{"compound": "Ba2GeBi2", "space_group": "P21/c", "method": "HSE06", "calculated electronic band gap [eV]": 0.44}
{"compound": "Cr5MnSi2", "space_group": "P-4m2", "method": "r2SCAN", "calculated electronic band gap [eV]": 0.00}